Computed values

Task: estimate the HSE06@PBE result for the (101) surface of rutile GeO2 (P42/mnm) (4.8 Å film).
Answer: electron affinity χ 4.11 eV

Task: estimate the HSE06 result for the (110) surface plane of cubic indium nitride (thickness t = 8.9 Å).
Answer: electron affinity χ 4.73 eV
In the lab, InN (P63mc) shows an electron affinity of 5.7 eV.